Simulation summary

PBEsol on HSE06 geometries gives a carbon interstitial (Cᵢ) in wurtzite AlN (charge 0, spin 1, about Cs symmetry, nucleus: Al with 3 N at 1.86 to 1.87 Å and 1 C at 1.91 Å, 1.91 Å from the atom with the most spin, mean of 2 alike) (remark: the ground state is unsure) a ²⁷Al nuclear quadrupole coupling constant (NQCC) of 5.41 MHz and an atomic spin population (Voronoi partitioning) of 0.083 electrons.